(101)-oriented alpha-cristobalite SiO2 with 4.9 Q3 Si-OH surface sites per nm², band of the O-H stretch of weakly hydrogen-bonded OH bonded to Si (2 modes per cell) at the reacting site before the step O-H* + HfCp(NMe2)3 → O-Hf(C5H5)(NMe2)2* + HNMe2, 1.6 nm² supercell / r2SCAN+rVV10 / average bond length for the stretching mode: 0.968 Å / Cartesian interatomic force constant along the bond: 47.1 eV/Å² / d_HB(H···O): 2.30 Å